Simulation summary

Crystal; Case; Functional; Remark; Result
Si32P4O74 model of phosphosilicate glass with one phosphorus atom per eight silicon atoms; reaction P-O + HCl → P-Cl + H-O of one molecule with one P-O bond, one bond selected for low E_TS, r = 1.6 Å, CN(attacked P) = 4 O, CN(leaving O) = 2 P, θ(P–O–P) = 133°; transition-state theory on r2SCAN+rVV10; "not checked against measurements; the glass is a bond-switching model; other bonds change too; the highest of 2 saddles; rough, as the saddle's unstable mode wasn't resolved; a higher saddle may lie on the way; no tunnelling or back reaction"; "log10 of the attempt frequency in s⁻¹ at 25 °C, including the zero-point energy factor 11.3; log10 of the first-order rate constant in s⁻¹ at 400 °C for a molecule adjacent to the bond 0.4; reaction rate per bond at 400 °C in equilibrium with a gas reservoir at 1 bar (log10 of the value in s⁻¹) -5.1; log10 of the attempt frequency in s⁻¹ at 400 °C, including the zero-point energy factor 11.8; log10 of the first-order rate constant in s⁻¹ at 900 °C for a molecule adjacent to the bond 5.4; reaction rate per bond at 900 °C in equilibrium with a gas reservoir at 1 bar (log10 of the value in s⁻¹) -0.9"
porous OSG (SiCOH) with CH3/Si = 2/3 (Si27C18O45H54 cell); reaction Si-O + HCl → Si-Cl + H-O of one molecule with one Si-O bond, representative scissile bond of 1.62 Å, attacked Si center bearing 3 O and 1 C, departing O 2-fold coordinated by Si with a bond angle of 141°; transition-state theory on r2SCAN+rVV10; "not checked against measurements; the glass is a bond-switching model; rough, as the saddle's unstable mode wasn't resolved; no tunnelling or back reaction"; "log10 of the attempt frequency in s⁻¹ at 25 °C, including the zero-point energy factor 10.6; log10 of the first-order rate constant in s⁻¹ at 400 °C for a molecule adjacent to the bond -0.3; reaction rate per bond at 400 °C in equilibrium with a gas reservoir at 1 bar (log10 of the value in s⁻¹) -4.5; log10 of the attempt frequency in s⁻¹ at 400 °C, including the zero-point energy factor 11.0; log10 of the first-order rate constant in s⁻¹ at 900 °C for a molecule adjacent to the bond 4.6; reaction rate per bond at 900 °C in equilibrium with a gas reservoir at 1 bar (log10 of the value in s⁻¹) -0.4"
a-SiOCN (11 at.% H, Si40O40N18C10H14 supercell); reaction Si-O + HF → Si-F + H-O of one molecule with one Si-O bond, for a single site chosen for its low-energy product, bond length 1.64 Å, the Si under attack bound to 3 O and 1 C and the departing O to 2 Si at 144° to that bond; transition-state theory on r2SCAN+rVV10; "not checked against measurements; the glass is a bond-switching model; no tunnelling or back reaction"; "log10 of the attempt frequency in s⁻¹ at 25 °C, including the zero-point energy factor 13.9; log10 of the first-order rate constant in s⁻¹ at 400 °C for a molecule adjacent to the bond 9.5; reaction rate per bond at 400 °C in equilibrium with a gas reservoir at 1 bar (log10 of the value in s⁻¹) -1.0; log10 of the attempt frequency in s⁻¹ at 400 °C, including the zero-point energy factor 13.3; log10 of the first-order rate constant in s⁻¹ at 900 °C for a molecule adjacent to the bond 11.0; reaction rate per bond at 900 °C in equilibrium with a gas reservoir at 1 bar (log10 of the value in s⁻¹) 1.7"
hydrogenated amorphous SiCN with 39 atomic percent hydrogen (simulated as Si36N22C28H54); reaction Si-N + HBr → Si-Br + H-N of one molecule with one Si-N bond, at one 1.77 Å bond picked for a low transition state, with the attacked Si bonded to 1 H, 1 N and 2 C, and the leaving N to 1 H and 2 Si at angles of 114° and 121° to the bond; transition-state theory on r2SCAN+rVV10; "not checked against measurements; the glass is a bond-switching model; the highest of 2 saddles; no tunnelling or back reaction"; "log10 of the attempt frequency in s⁻¹ at 25 °C, including the zero-point energy factor 10.9; log10 of the first-order rate constant in s⁻¹ at 400 °C for a molecule adjacent to the bond 8.4; reaction rate per bond at 400 °C in equilibrium with a gas reservoir at 1 bar (log10 of the value in s⁻¹) 5.2; log10 of the attempt frequency in s⁻¹ at 400 °C, including the zero-point energy factor 10.7; log10 of the first-order rate constant in s⁻¹ at 900 °C for a molecule adjacent to the bond 9.2; reaction rate per bond at 900 °C in equilibrium with a gas reservoir at 1 bar (log10 of the value in s⁻¹) 5.1"
FSG (SiOF) with 7 at.% F (modeled as Si36F8O68); reaction Si-O + NH3 → Si-NH2 + H-O of one molecule with one Si-O bond, representative scissile bond of 1.62 Å, attacked Si center 4-fold coordinated by O, departing O 2-fold by Si with a bond angle of 150°; transition-state theory on r2SCAN+rVV10; "not checked against measurements; the glass is a bond-switching model; no tunnelling or back reaction"; "log10 of the attempt frequency in s⁻¹ at 25 °C, including the zero-point energy factor 11.5; log10 of the first-order rate constant in s⁻¹ at 400 °C for a molecule adjacent to the bond -3.0; reaction rate per bond at 400 °C in equilibrium with a gas reservoir at 1 bar (log10 of the value in s⁻¹) -7.0; log10 of the attempt frequency in s⁻¹ at 400 °C, including the zero-point energy factor 11.0; log10 of the first-order rate constant in s⁻¹ at 900 °C for a molecule adjacent to the bond 2.8; reaction rate per bond at 900 °C in equilibrium with a gas reservoir at 1 bar (log10 of the value in s⁻¹) -2.0"
hydrogenated amorphous silicon carbide (a-SiC:H, 42 at.% H, Si40C44H60 cell); reaction Si-CH3 + H2 → Si-H + CH4 of one molecule with one Si-CH3 bond, attack at Si in 4-fold C coordination, breaking a typical 1.88 Å bond to C, which has 3 H and 1 Si nearest neighbors and bond angles of 109°, 112° and 113° with that bond; transition-state theory on r2SCAN+rVV10; "not checked against measurements; the glass is a bond-switching model; other bonds change too; no tunnelling or back reaction"; log10 of the attempt frequency in s⁻¹ at 900 °C, including the zero-point energy factor 11.5
SiCO glass without hydrogen (carbon content 9 at.%, represented by Si42C10O64); reaction Si-C + H2 → Si-H + H-C of one molecule with one Si-C bond, at one 2.05 Å Si–C bond selected for a low transition-state energy, attacked Si coordinated by 2 O and 2 C, leaving C by 4 Si at 100°, 101° and 113° to that bond; transition-state theory on r2SCAN+rVV10; "not checked against measurements; the glass is a bond-switching model; other bonds change too; no tunnelling or back reaction"; "log10 of the attempt frequency in s⁻¹ at 25 °C, including the zero-point energy factor 7.7; log10 of the first-order rate constant in s⁻¹ at 400 °C for a molecule adjacent to the bond -3.6; reaction rate per bond at 400 °C in equilibrium with a gas reservoir at 1 bar (log10 of the value in s⁻¹) -5.1; log10 of the attempt frequency in s⁻¹ at 400 °C, including the zero-point energy factor 8.0; log10 of the first-order rate constant in s⁻¹ at 900 °C for a molecule adjacent to the bond 1.3; reaction rate per bond at 900 °C in equilibrium with a gas reservoir at 1 bar (log10 of the value in s⁻¹) -0.2"
amorphous Si2N2O; reaction Si-N + HF → Si-F + H-N of one molecule with one Si-N bond, at one 1.75 Å bond picked for a low transition state, with the attacked Si bonded to 4 N, and the leaving N to 3 Si at angles of 115° and 154° to the bond; transition-state theory on r2SCAN+rVV10; "not checked against measurements; a learned potential made the glass; the attacked bond doesn't fully break; no tunnelling or back reaction"; log10 of the attempt frequency in s⁻¹ at 900 °C, including the zero-point energy factor 12.4
amorphous SiO2 of low density; reaction Si-O + HF → Si-F + H-O of one molecule with one Si-O bond, at one 1.61 Å bond picked for a low transition state, with the attacked Si bonded to 4 O, and the leaving O to 2 Si at an angle of 125° to the bond; transition-state theory on r2SCAN+rVV10; "not checked against measurements; the glass is a bond-switching model; the highest of 2 saddles; no tunnelling or back reaction"; log10 of the attempt frequency in s⁻¹ at 900 °C, including the zero-point energy factor 11.9
amorphous organosilicate dielectric (SiCOH) with a CH2 bridge fraction of 0.25 (model composition Si32C16O48H32); reaction Si-C + HCl → Si-Cl + H-C of one molecule with one Si-C bond, one bond chosen as representative, 1.84 Å long, coordination 3 O + 1 C at the attacked Si and 2 H + 2 Si at the leaving C, angles to the bond at that C 105°, 106°, 132°; transition-state theory on r2SCAN+rVV10; "not checked against measurements; the glass is a bond-switching model; no tunnelling or back reaction"; log10 of the attempt frequency in s⁻¹ at 900 °C, including the zero-point energy factor 11.3
hydrogenated amorphous silicon nitride (a-SiN:H, 20 at.% H, Si44N62H26 supercell); reaction Si-N + CH3OH → Si-OCH3 + H-N of one molecule with one Si-N bond, attack on Si bonded to 4 N, cleaving one typical 1.76 Å bond to N that links 3 Si, at 120° and 122° to that bond; transition-state theory on r2SCAN+rVV10; "not checked against measurements; the glass is a bond-switching model; other bonds change too; the highest of 2 saddles; rough, as the saddle's unstable mode wasn't resolved; the attacked bond doesn't fully break; a higher saddle may lie on the way; no tunnelling or back reaction"; "log10 of the attempt frequency in s⁻¹ at 25 °C, including the zero-point energy factor 12.9; log10 of the first-order rate constant in s⁻¹ at 400 °C for a molecule adjacent to the bond -7.2; log10 of the attempt frequency in s⁻¹ at 400 °C, including the zero-point energy factor 12.7; log10 of the first-order rate constant in s⁻¹ at 900 °C for a molecule adjacent to the bond 1.2; log10 of the attempt frequency in s⁻¹ at 900 °C, including the zero-point energy factor 12.6"
silicon-rich hydrogenated amorphous silicon nitride (SiN:H) with 13% H (modelled as Si52N56H16); reaction Si-N + H2 → Si-H + H-N of one molecule with one Si-N bond, at one 1.79 Å bond picked for a low product, with the attacked Si bonded to 3 N and 1 Si, and the leaving N to 3 Si at angles of 111° and 128° to the bond; transition-state theory on r2SCAN+rVV10; "not checked against measurements; the glass is a bond-switching model; no tunnelling or back reaction"; "log10 of the attempt frequency in s⁻¹ at 25 °C, including the zero-point energy factor 12.9; log10 of the first-order rate constant in s⁻¹ at 400 °C for a molecule adjacent to the bond -0.2; reaction rate per bond at 400 °C in equilibrium with a gas reservoir at 1 bar (log10 of the value in s⁻¹) -7.6; log10 of the attempt frequency in s⁻¹ at 400 °C, including the zero-point energy factor 12.5; log10 of the first-order rate constant in s⁻¹ at 900 °C for a molecule adjacent to the bond 5.0; reaction rate per bond at 900 °C in equilibrium with a gas reservoir at 1 bar (log10 of the value in s⁻¹) -1.6"
amorphous Si4O5N2; reaction Si-N + H2O → Si-OH + H-N of one molecule with one Si-N bond, at one 1.73 Å bond picked as typical, with the attacked Si bonded to 2 O and 2 N, and the leaving N to 3 Si at angles of 131° and 131° to the bond; transition-state theory on r2SCAN+rVV10; "not checked against measurements; a learned potential made the glass; rough, as the saddle's unstable mode wasn't resolved; the attacked bond doesn't fully break; a higher saddle may lie on the way; no tunnelling or back reaction"; "log10 of the attempt frequency in s⁻¹ at 25 °C, including the zero-point energy factor 12.7; log10 of the first-order rate constant in s⁻¹ at 400 °C for a molecule adjacent to the bond -3.1; reaction rate per bond at 400 °C in equilibrium with a gas reservoir at 1 bar (log10 of the value in s⁻¹) -5.9; log10 of the attempt frequency in s⁻¹ at 400 °C, including the zero-point energy factor 12.1; log10 of the first-order rate constant in s⁻¹ at 900 °C for a molecule adjacent to the bond 3.1; reaction rate per bond at 900 °C in equilibrium with a gas reservoir at 1 bar (log10 of the value in s⁻¹) -1.4"
BPSG oxide with atomic ratios B/Si = 3/14 and P/Si = 2/14 (simulation cell Si28B6P4O75); reaction P=O + HF → P(F)-OH of one molecule with one P=O bond, at one 1.45 Å bond picked as typical, with the attacked P bonded to O at 1.45, O at 1.57, O at 1.57 and O at 1.58 Å, and the double bond's O to P at 1.45 Å, the 1st of 2 such; transition-state theory on r2SCAN+rVV10; "not checked against measurements; the glass is a bond-switching model; no tunnelling or back reaction"; "log10 of the attempt frequency in s⁻¹ at 25 °C, including the zero-point energy factor 12.5; log10 of the first-order rate constant in s⁻¹ at 400 °C for a molecule adjacent to the bond 4.9; reaction rate per bond at 400 °C in equilibrium with a gas reservoir at 1 bar (log10 of the value in s⁻¹) 3.1; log10 of the attempt frequency in s⁻¹ at 400 °C, including the zero-point energy factor 12.2; log10 of the first-order rate constant in s⁻¹ at 900 °C for a molecule adjacent to the bond 7.9; reaction rate per bond at 900 °C in equilibrium with a gas reservoir at 1 bar (log10 of the value in s⁻¹) 4.2"
a-SiBCN (8 at.% H, Si28B24N54C8H10 supercell); reaction B-N + H2O → B-OH + H-N of one molecule with one B-N bond, for one 1.51 Å bond taken as typical, between an attacked B with 2 N and 1 C nearest neighbours and a leaving N with 1 B and 2 Si at 124° and 140° to the bond; transition-state theory on r2SCAN+rVV10; "not checked against measurements; the glass is a bond-switching model; no tunnelling or back reaction"; "log10 of the attempt frequency in s⁻¹ at 25 °C, including the zero-point energy factor 14.1; log10 of the attempt frequency in s⁻¹ at 400 °C, including the zero-point energy factor 13.1; log10 of the attempt frequency in s⁻¹ at 900 °C, including the zero-point energy factor 12.7"
glassy SiO_x at x = 1.5 (Si44O66 structural model); reaction Si-O + H2O → Si-OH + H-O of one molecule with one Si-O bond, single site selected for low E_TS, d(Si–O) = 1.64 Å, θ(Si–O–Si) = 141°, attacked Si bonded to 3 O + 1 Si, leaving O to 2 Si; transition-state theory on r2SCAN+rVV10; "not checked against measurements; the glass is a bond-switching model; no tunnelling or back reaction"; log10 of the attempt frequency in s⁻¹ at 900 °C, including the zero-point energy factor 12.0
hydrogenated amorphous carbon (a-C:H) with 36% H (modelled as C96H54); reaction C=C + H2O → C(OH)-CH of one molecule with one C=C bond, at one 1.35 Å bond picked for a low transition state, with the attacked C bonded to 3 C, and the double bond's other C to 3 C at angles of 109° and 115° to the bond; transition-state theory on r2SCAN+rVV10; "not checked against measurements; the glass is a bond-switching model; no tunnelling or back reaction"; "log10 of the attempt frequency in s⁻¹ at 25 °C, including the zero-point energy factor 14.3; log10 of the first-order rate constant in s⁻¹ at 400 °C for a molecule adjacent to the bond -0.6; reaction rate per bond at 400 °C in equilibrium with a gas reservoir at 1 bar (log10 of the value in s⁻¹) -6.7; log10 of the attempt frequency in s⁻¹ at 400 °C, including the zero-point energy factor 13.4; log10 of the first-order rate constant in s⁻¹ at 900 °C for a molecule adjacent to the bond 5.1; reaction rate per bond at 900 °C in equilibrium with a gas reservoir at 1 bar (log10 of the value in s⁻¹) -1.3"